{"compound": "an NbOI2-type monolayer of TiOF2", "system": "in a form with no polar shift, on its own relaxed lattice", "method": "r2SCAN+rVV10", "remark": "not checked against measurements; the polar form is unstable", "energy relative to the polar form [meV per 8-atom cell]": 114.29}
{"compound": "NbOI2-type TiOI2 monolayer", "system": "with no polar displacement, on its own relaxed lattice", "method": "DFT (PBEsol)", "remark": "not checked against measurements; rough, as the gap is nearly or fully closed; the gap closes away from the polar form, so it's sensitive to the k-mesh", "energy relative to the polar form [meV per 8-atom cell]": 27.66}